Simulation summary

At the DFT-HSE06 level, OsAlO4 (P21/c) (remark: doubtful) shows a volume of 9.8 Å³ per atom.

At the DFT-r2SCAN level, CaBa3 (Fm-3m) shows a volume of 58.8 Å³ per atom.